[CCSD(T)//ωB97X-D3(BJ)] gas-phase dissociative ionization e⁻ + Hdmpd → (CH3)2CCHCCH2⁺ + CH3 + 2 e⁻, parent molecule: 2,4-dimethyl-1,3-pentadiene: thermochemical threshold energy at 0 K = 10.41 eV
[ωB97M-V//ωB97X-D3(BJ)] the gas-phase dissociative ionization e⁻ + AlH(PH3) → Al(PH3) + H⁺ + 2 e⁻ (remark: not checked against measurements): thermochemical threshold energy at 0 K = 16.52 eV
[B2GP-PLYP-D3(BJ)//ωB97X-D3(BJ)] the gas-phase ion-pair formation e⁻ + ZnHMe → ZnH⁺ + CH3⁻ + e⁻ (remark: not checked against measurements): thermochemical threshold energy at 0 K = 10.99 eV
[PBE0-D3(BJ)//ωB97X-D3(BJ)] dissociative electron attachment to gas-phase CCl2BrI yielding CClBrI⁻ + Cl (remark: not checked against measurements): thermochemical threshold energy at 0 K = 0.64 eV
[r2SCAN-D4//ωB97X-D3(BJ)] gas-phase dissociative ionization e⁻ + Zr(MeCp)Me(OMe) → ZrMe(OMe)⁺ + MeCp + 2 e⁻ (remark: not checked against measurements): thermochemical threshold energy at 0 K = 10.24 eV
[ωB97M-V//ωB97X-D3(BJ)] Cl⁻ production by DEA to gas-phase NbCl5(AsH3) with NbCl4(AsH3) as the neutral fragment (remark: not checked against measurements): thermochemical threshold energy at 0 K = -0.83 eV
[r2SCAN-D4//ωB97X-D3(BJ)] the gas-phase dissociative electron attachment e⁻ + SbH(NHMe)2 → Sb(NHMe)2 + H⁻ (remark: not checked against measurements): thermochemical threshold energy at 0 K = 1.96 eV
[PBE0-D3(BJ)//ωB97X-D3(BJ)] the gas-phase dissociative ionization e⁻ + B(O)H → BO + H⁺ + 2 e⁻ (remark: not checked against measurements): thermochemical threshold energy at 0 K = 18.27 eV
[r2SCAN-D4//ωB97X-D3(BJ)] gas-phase ion-pair formation e⁻ + AlCl(NHMe) → AlCl⁻ + NHMe⁺ (rearranged) + e⁻ (remark: not checked against measurements): thermochemical threshold energy at 0 K = 8.17 eV
[B2GP-PLYP-D3(BJ)//ωB97X-D3(BJ)] electron-induced cleavage of a free MoO(NH2)2 molecule into neutral MoO(NH2), the NH2⁺ fragment ion and 2 outgoing electrons (remark: not checked against measurements; a ground state's spin is unsure): thermochemical threshold energy at 0 K = 14.81 eV
[r2SCAN-D4//ωB97X-D3(BJ)] neutral loss of CO on electron ionization of gaseous CuCl(CO) (products: CuCl⁺ + CO + 2 e⁻) (remark: not checked against measurements): thermochemical threshold energy at 0 K = 12.09 eV
[B2GP-PLYP-D3(BJ)//ωB97X-D3(BJ)] electron-induced cleavage of a free GeO(OH) molecule into neutral GeO, the OH⁺ fragment ion and 2 outgoing electrons (remark: not checked against measurements): thermochemical threshold energy at 0 K = 14.30 eV
[PBE0-D3(BJ)//ωB97X-D3(BJ)] the gas-phase ion-pair formation e⁻ + MoO2Cl(NH2) → MoOCl(NH2)⁺ + O⁻ + e⁻ (remark: not checked against measurements): thermochemical threshold energy at 0 K = 12.95 eV
[PBE0-D3(BJ)//ωB97X-D3(BJ)] dissociative electron attachment to gas-phase SF4Br yielding SF3Br⁻ + F (remark: not checked against measurements; a species has a lower, rearranged form; the neutral has a lower form): thermochemical threshold energy at 0 K = -0.96 eV
[PBE0-D3(BJ)//ωB97X-D3(BJ)] O⁻ production by DEA to gas-phase RuO(OH) with Ru(OH) as the neutral fragment (remark: not checked against measurements; a ground state's spin is unsure): thermochemical threshold energy at 0 K = 3.66 eV
[B2GP-PLYP-D3(BJ)//ωB97X-D3(BJ)] electron-induced heterolytic cleavage SiHFClBr → SiHFCl⁺ + Br⁻ in the gas phase (remark: not checked against measurements): thermochemical threshold energy at 0 K = 8.82 eV